According to ωB97M(2)//PBE0-D3(BJ), the gas-phase reaction Al(CH3)2F → Al(CH3)2 + F (remark: not checked against measurements) has a reaction enthalpy Δ_rH at T = 298 K of 668.8 kJ mol⁻¹. At the r2SCAN-D4//ωB97X-D3(BJ) level, the gas-phase formation of HfHF3 and SiHCl2F from HfF4 and SiH2Cl2 via ligand exchange (remark: not checked against measurements) shows an enthalpy change of the reaction at 298 K of 74.2 kJ mol⁻¹. At the PW6B95-D3(BJ)//ωB97X-D3(BJ) level, the gas-phase reaction C6H5NH2 + Si(OH)(OSiH3)3 → H2O + Si(OSiH3)3(NHC6H5) (second reactant: a molecular model of a lone silanol; surface modeled: silica) (remark: not checked against measurements) shows an enthalpy change of the reaction at 298 K of 31.8 kJ mol⁻¹. At the ωB97M-V//PBE0-D3(BJ) level, the gas-phase reaction SiH3Br → SiHBr + H2 (remark: not checked against measurements) shows a reaction enthalpy Δ_rH at T = 298 K of 188.1 kJ mol⁻¹. According to r2SCAN-D4//PBE0-D3(BJ), the gas-phase reaction cyclo[CH(SiCl3)CHCHCHCH] → Cp + SiCl3 (remark: not checked against measurements) has a reaction enthalpy Δ_rH at T = 298 K of 285.3 kJ mol⁻¹. According to PBE0-D3(BJ), the gas-phase reaction SiMe3(NC4H8) + HF → SiMe3F + pyrrolidine (NC4H8: pyrrolidino) (remark: not checked against measurements) has a reaction enthalpy ΔH_r at T = 298 K of -83.3 kJ mol⁻¹ and a ΔrS(298 K, 1 bar) of 24 J/(mol K). According to ωB97M-V//PBE0-D3(BJ), the gas-phase reaction ZnMe(NHEt) → ZnMe(NH2) + C2H4 (remark: not checked against measurements) has a reaction enthalpy ΔH_r at T = 298 K of 59.7 kJ mol⁻¹, a ΔG (298 K, 1 bar) of 15 kJ mol⁻¹, a ΔG (500 K, 1 bar) of -18 kJ mol⁻¹ and a ΔG (700 K, 1 bar) of -50 kJ mol⁻¹. According to PBE0-D3(BJ), the gas-phase reaction cyclo[CH(CH3)CH2CH2CH2CH2] → cyclo[CH2CH2CH2CH2CH] + CH3 has a reaction enthalpy Δ_rH at T = 298 K of 346.5 kJ mol⁻¹ and an entropy change of the reaction at 298 K and 1 bar of 168 J/(mol K). At the PBE0-D3(BJ)//ωB97X-D3(BJ) level, the bimolecular oxidative-addition reaction between RhCl(CO)(g) and HI(g) producing RhHClI(CO)(g) (remark: the same calculation in ωB97M-V missed its lab check on transition metals' reaction enthalpies) shows an enthalpy change of the reaction at 298 K of -138.2 kJ mol⁻¹. According to ωB97M-V//ωB97X-D3(BJ), the gas-phase reaction HfCpCl3 + cyclo[NHSiH2NHSiH2] → Hf(cyclo[NSiH2NHSiH2])CpCl2 + HCl (second reactant: a molecular model of a silazane ring of two Si; surface modeled: silicon nitride) (remark: not checked against measurements; a structure keeps a stray imaginary mode) has an enthalpy change of the reaction at 298 K of 54.9 kJ mol⁻¹, a molar Gibbs energy change on reaction at 100 °C and a pressure of 1 bar of 66.2 kJ mol⁻¹, a molar Gibbs energy change on reaction at 200 °C and a pressure of 1 bar of 70.0 kJ mol⁻¹, a molar Gibbs energy change on reaction at 300 °C and a pressure of 1 bar of 73.8 kJ mol⁻¹ and a molar Gibbs energy change on reaction at 400 °C and a pressure of 1 bar of 77.7 kJ mol⁻¹. According to r2SCAN-D4//PBE0-D3(BJ), the gas-phase reaction SiH3N(C(CH3)(NCH3))(CH3) → HMe-amd + SiH2 (HMe-amd: N,N'-dimethylacetamidine) (remark: not checked against measurements) has a reaction enthalpy Δ_rH at T = 298 K of 290.1 kJ mol⁻¹. At the PBE0-D3(BJ) level, the gas-phase reaction Si(NMe2)3(NiPr2) → Si(NHiPr)(NMe2)3 + propene (remark: not checked against measurements) shows a reaction enthalpy ΔH_r at T = 298 K of 55.8 kJ mol⁻¹ and a ΔrS(298 K, 1 bar) of 208 J/(mol K). At the ωB97M-V//ωB97X-D3(BJ) level, the gas-phase reaction MoOF4 + cyclo[OSiH2OSiH2OSiH2] → MoO(OSiH2OSiH2OSiH2F)F3 (second reactant: a molecular model of a siloxane ring of three Si; surface modeled: silica) (remark: not checked against measurements; the new group bends back onto the metal, which a surface may not allow) shows an enthalpy change of the reaction at 298 K of -84.1 kJ mol⁻¹, a molar Gibbs energy change on reaction at 100 °C and a pressure of 1 bar of -26.6 kJ mol⁻¹, a molar Gibbs energy change on reaction at 200 °C and a pressure of 1 bar of -10.8 kJ mol⁻¹, a molar Gibbs energy change on reaction at 300 °C and a pressure of 1 bar of 4.8 kJ mol⁻¹ and a molar Gibbs energy change on reaction at 400 °C and a pressure of 1 bar of 20.2 kJ mol⁻¹. According to r2SCAN-D4//ωB97X-D3(BJ), the gas-phase reaction Si(OCH3)3(CH2CH2CH3) + Si(O)(OSiH3)3 → Si(OCH3)3(CHCH2CH3) + Si(OH)(OSiH3)3 (second reactant: a molecular model of a non-bridging oxygen, which is an Si-O radical; surface modeled: silica) (remark: not checked against measurements) has an enthalpy change of the reaction at 298 K of -105.5 kJ mol⁻¹. At the r2SCAN-D4//PBE0-D3(BJ) level, the gas-phase reaction SiH3N(C(CH3)(NCH(CH3)2))(CH(CH3)2) → SiHN(C(CH3)(NCH(CH3)2))(CH(CH3)2) + H2 (remark: not checked against measurements) shows a reaction enthalpy Δ_rH at T = 298 K of 104.6 kJ mol⁻¹. At the CCSD(T)//PBE0-D3(BJ) level, the gas-phase reaction Ru(CH2CHCH2)2(cod) → Ru(cyclo[CH2CH2CHCHCH2CHCHCH])(CH2CHCH2) + CH3CHCH2 (cod: 1,5-cyclooctadiene) (remark: not checked against measurements) shows a reaction enthalpy Δ_rH at T = 298 K of 134.4 kJ mol⁻¹. According to ωB97M-V//ωB97X-D3(BJ), the reaction of MoCl4 with CH3OH to form Mo(CH3O)Cl3 and HCl in the gas phase (remark: this method missed its lab check on transition metals' reaction enthalpies) has an enthalpy change of the reaction at 298 K of 8.7 kJ mol⁻¹, a molar Gibbs energy change on reaction at 100 °C and a pressure of 1 bar of 7.1 kJ mol⁻¹, a molar Gibbs energy change on reaction at 200 °C and a pressure of 1 bar of 7.1 kJ mol⁻¹, a molar Gibbs energy change on reaction at 300 °C and a pressure of 1 bar of 7.0 kJ mol⁻¹ and a molar Gibbs energy change on reaction at 400 °C and a pressure of 1 bar of 6.8 kJ mol⁻¹. According to PW6B95-D3(BJ)//ωB97X-D3(BJ), the bimolecular oxidative-addition reaction between Pt(PF3)3(g) and HCl(g) producing PtHCl(PF3)3(g) (remark: the same calculation in ωB97M-V missed its lab check on transition metals' reaction enthalpies; the path may end in a higher isomer of the product) has an enthalpy change of the reaction at 298 K of -9.7 kJ mol⁻¹. At the r2SCAN-D4//PBE0-D3(BJ) level, the gas-phase reaction SnMe3(NHMe) → SnHMe3 + HN=CH2 (remark: not checked against measurements) shows a reaction enthalpy ΔH_r at T = 298 K of 108.6 kJ mol⁻¹. At the PBE0-D3(BJ)//ωB97X-D3(BJ) level, the gas-phase silylation NbCl5 + SiH4 → Nb(SiH3)Cl4 + HCl (remark: not checked against measurements) shows an enthalpy change of the reaction at 298 K of 85.9 kJ mol⁻¹. According to r2SCAN-D4//ωB97X-D3(BJ), the gas-phase reaction Hf(N(CH3)2)4 + Si(OH)(NH2)3 → Hf(OSi(NH2)3)(N(CH3)2)3 + HN(CH3)2 (second reactant: a molecular model of a silanol on nitride; surface modeled: silicon nitride) (remark: not checked against measurements; the new group bends back onto the metal, which a surface may not allow) has an enthalpy change of the reaction at 298 K of -92.8 kJ mol⁻¹. According to CCSD(T)//PBE0-D3(BJ), the gas-phase reaction Rh2Cl2(CO)4 → Rh2Cl2(CO)3 + CO (remark: not checked against measurements) has a reaction enthalpy Δ_rH at T = 298 K of 210.9 kJ mol⁻¹. According to ωB97M-V//ωB97X-D3(BJ), the gas-phase reaction HfCp2Cl2 + HOSiH2OSiH2OH → Hf(OSiH2OSiH2OH)Cp2Cl + HCl (second reactant: a molecular model of a pair of neighbouring silanols; surface modeled: silica) (remark: not checked against measurements) has an enthalpy change of the reaction at 298 K of -14.1 kJ mol⁻¹, a molar Gibbs energy change on reaction at 100 °C and a pressure of 1 bar of 5.7 kJ mol⁻¹, a molar Gibbs energy change on reaction at 200 °C and a pressure of 1 bar of 11.7 kJ mol⁻¹, a molar Gibbs energy change on reaction at 300 °C and a pressure of 1 bar of 17.8 kJ mol⁻¹ and a molar Gibbs energy change on reaction at 400 °C and a pressure of 1 bar of 23.9 kJ mol⁻¹. At the r2SCAN-D4//PBE0-D3(BJ) level, the gas-phase reaction Zr(nBu)Cl3 → ZrHCl3 + C4H8 (C4H8: 1-butene) (remark: not checked against measurements) shows a reaction enthalpy ΔH_r at T = 298 K of 142.5 kJ mol⁻¹.